Simulation summary

MgZr$_{2}$Au (space group P4mm, tetragonal) (on the lattice of MgZr2Rh) was studied in r2SCAN, where its average nearest-neighbor distance equals 2.865 angstrom and its average nearest-neighbor distance at the 8-coordinate Au site equals 2.830 angstrom. Within r2SCAN, delafossite copper aluminum oxide (space group R$\bar{3}$m, rhombohedral) (+1.6% uniaxial strain along [11-20], other dimensions held) is found to have an average nearest-neighbor distance of 1.873 angstrom, a shortest O–neighbor distance in the first coordination shell of 1.864 angstrom and a maximum first-shell bond length around oxygen of 1.920 angstrom.